OH-terminated α-cristobalite SiO₂(101) bearing 4.9 single Si–OH groups per square nanometer, C atom (in C6H15O3Si; bonded to 3 H and C; one of 3 alike) of the adsorbed product of the step O-H* + Si(OEt)4 → O-Si(OEt)3* + EtOH, adsorbed at an areal density of 0.61/nm² by PBEsol ΔSCF on r2SCAN+rVV10 geometries (remark: its lab check passed, but had no case like this; the product may have lower forms) -> C 1s core-level binding energy (CLBE, from the surface's pre-adsorption vacuum level, aligned to one measured peak) 290.31 eV